Simulation summary

With r2SCAN+rVV10, we obtain for the (001) facet of monoclinic BiN2F3 (space group P21/m) (terminated by N over N, from the bulk band edges) an electron affinity of 2.55 eV.